* O vacancy at the 180° domain wall on (010) in polar orthorhombic (Pca2₁) HfO2, unflipped tetragonal distortion, zero polar-layer shift across the wall, q = +1, defect at x = 0.25, y = 0.75, z = 0.25 of the nonpolar parent cell, 3-fold O site, areal density 1/(53 Å²) on the wall, wall migration with oxygen remaining in the same tetrahedral hole: PBEsol on r2SCAN+rVV10 geometries (remark: not checked against measurements) total barrier to moving the same area of domain wall with no defect present 0.234 eV
* aqueous reaction in which the HO2⁻ anion oxidizes the silicon–germanium bond of the SiGe model cluster SiH(GeH3)2-GeH3, 1 M etchant, +3 explicit H2O, multi-step oxidation: PBE0-D3(BJ)/SMD//B3LYP-D4 (remark: this method missed its lab check; the change with temperature is unreliable; ωB97M-V's barriers for Ge and SiGe are far above those from measured etch rates) decadic logarithm of the Eyring–Polanyi rate per bond in s⁻¹ at 80 °C with etchant at 1 mol dm⁻³ 3.6
* amorphous Si36N22C28H54 (SiCN:H, [H] = 39 at.%), reaction Si-H + HF → Si-F + H2 of one molecule with one Si-H bond, at one 1.5 Å bond picked for a low product, with the attacked Si bonded to 1 H, 2 N and 1 C, and the leaving H to 1 Si, in the product: r2SCAN+rVV10 (remark: the glass is a bond-switching model) net Bader charge of the silicon atom under attack 3.07 e, QTAIM charge of the molecule's F atom -0.88 e
* gaseous Mo(CO)(CNMe)⁺, sextet, cation of: carbonyl(methyl isocyanide)molybdenum: ωB97X-D3(BJ) zero-point vibrational energy 1.494 eV